antifluorite Li2Te; r²SCAN; Li–Te nearest-neighbor distance 2.82 angstrom
AlGeP (space group P3m1); r²SCAN; Al–P nearest-neighbor distance 2.36 angstrom; Ge–P nearest-neighbor distance 2.37 angstrom; minimum Ge–Ge interatomic distance 2.42 angstrom